r2SCAN+rVV10 gives a-Si0.39Ca0.34Al0.27O1.525 (remark: a learned potential made the glass) a density of 2.816 g/cm³, a Young's modulus of elasticity of 87.8 GPa, an average number of nearest neighbors per cation of 4.80, a mean bond length of 1.993 Å and a ΔE_form of -3.21 eV atom⁻¹.
r2SCAN+rVV10 gives a-Sn0.73Ga0.21Zr0.06O1.895 (remark: a learned potential made the glass) a density of 6.388 g/cm³, a Young's modulus of elasticity of 137 GPa, an average number of nearest neighbors per cation of 5.74, a mean bond length of 2.045 Å and a ΔE_form of -1.90 eV atom⁻¹.